DFT results

- Rb₂NbCl₆ (space group Fm3̄m, No. 225), Heᵢ[0], 36 atoms per supercell: vdW-DF3-opt1 mean density of states in a window of roughly ±0.4 eV centred on E_F 0.733 states/eV per atom
- RuCu₈Al₃ (space group P3m1, No. 156), V_{Al}[0] (next to 5 Cu and 3 Ru), 48 atoms per supercell: rMS-RPBEl mean density of states in a window of roughly ±0.4 eV centred on E_F 0.393 states/eV per atom
- In3GaAl4P8 (space group P3m1), Zn substituting for Ga, 1 in 4: HSE (remark: doubtful: it includes the strain energy of another functional's geometry) ΔE_sub 1.26 eV
- CaIr₂RhAl₄(101̄0) (space group R3̄m, No. 166), 6.1 Å thick: r²SCAN surface formation energy 1.63 J m⁻²
- Sc₄CSb₂ (space group I4/mmm, No. 139): HSE mean density of states in a window of roughly ±0.4 eV centred on E_F 0.637 states/eV per atom
- Rh₃Cu₇(110) (space group C2/m, No. 12), 10.5 Å thick: BEEF-vdW mean density of states in a window of roughly ±0.2 eV centred on E_F 1.007 states/eV per atom
- LiCa2RuO6 (space group P21/c), neutral Ca vacancy, 40-atom cell: DFT-LDA mean density of states in a window of roughly ±0.4 eV centred on E_F 0.457 states/eV per atom, net spin magnetisation per cell 0.004 μ_B, maximum atom-resolved spin moment 0.002 μ_B
- Rb₃OI (space group P6₃/mmc, No. 194), V_{Rb}[0], 30-atom host supercell, chemical potentials taken from the elemental phases: GGA-PBEsol ΔE_f 1.98 eV
- K₃SiTe₃ (space group C2/m, No. 12), Sb_{Si}, 1/4 substitution: GGA-PBEsol calculated largest E_g near the Fermi energy 0.566 eV, calculated HOMO-LUMO energy gap ΔE_HL 0.000 eV
- Y2FeIrGa4 (space group Amm2), (010) surface, 8.4 Å film: r²SCAN (remark: not the ground state) mean density of states in a window of roughly ±0.2 eV centred on E_F 0.541 states/eV per atom, degree of spin polarisation around E_F -11.12 %, maximum atom-resolved spin moment 2.979 μ_B
- Sc₄GeN₃ (space group P6₃/mmc, No. 194): HSE bulk modulus K 163 GPa
- AlGaS₃ (space group Cc, No. 9): r2SCAN+D3(BJ) (remark: doubtful: it includes the strain energy of another functional's geometry) mixing enthalpy with respect to I41md Ga₂S₃ and I41md Al₂S₃ 2.577 meV atom⁻¹
- SrMgBiI (space group R-3m): rVV10 calculated direct band gap 1.191 eV
- IrPTe (space group Pmn21), (010) surface, 4.9 Å film: DFT-LDA (remark: doubtful) E_vac − E_F 4.80 eV
- NiAgCu₄(101̄0) (space group P3̄m1, No. 164), 9.0 Å thick: GGA-PBEsol surface formation energy 1.58 J m⁻²
- Cd7S6Se (space group P1), Zn substituting for Cd (site 4 of 7), 1 in 14: HSE (remark: doubtful: it includes the strain energy of another functional's geometry) ΔE_sub -0.26 eV
- CuAlSSe (space group I2₁2₁2₁, No. 24), P_{S}, 1/8 substitution: HSE calculated largest E_g near the Fermi energy 1.712 eV, calculated HOMO-LUMO energy gap ΔE_HL 0.884 eV, net spin magnetisation per cell 1 μ_B, maximum atom-resolved spin moment 0.225 μ_B
- NbVMo₃ (space group C2/c, No. 15), Fe_{Mo} (next to 7 Mo, 6 Nb and 1 V), 1/18 substitution: r²SCAN ΔE_sub 1.28 eV
- BaMgAu(100) (space group P4/nmm, No. 129), 13.4 Å thick: vdW-DF3-opt1 (remark: doubtful: it includes the strain energy of another functional's geometry) surface formation energy 0.73 J m⁻²
- HfSnS₄ (space group Imma, No. 74): optB88-vdW (remark: doubtful: it includes the strain energy of another functional's geometry) E_form -1.13 eV per atom
- Ti₆C₃N₂ (space group C2/m, No. 12): PET-OMat-S (machine-learned potential) bulk modulus K 209 GPa
- Zr₃Ni₄Bi₂Sb₂ (space group I4̄2m, No. 121): GAM calculated electronic band gap 0.33 eV
- Ca₂Sc₂Sb₂P (space group I4/mmm, No. 139), V_{Ca}[0], 35 atoms per supercell: GGA-PBEsol mean density of states in a window of roughly ±0.4 eV centred on E_F 0.518 states/eV per atom
- ScAlO3 perovskite (space group Pnma): r²SCAN bulk modulus K 229 GPa; vs experimental value: bulk modulus = 218 GPa (GdFeO3-type perovskite, isothermal, from high-pressure compression)